Calculated properties

rev-vdW-DF2 predicts that HCl on Ru(0001) precovered with 0.25 ML O in hcp sites, (2×2) cell (molecular adsorption, coverage 0.99 nm⁻²) (remark: at best metastable, as a reacted form is lower in r2SCAN+rVV10) has a shortest bond length between an Cl atom of the adsorbate and an Ru atom of the surface of 2.56 angstrom.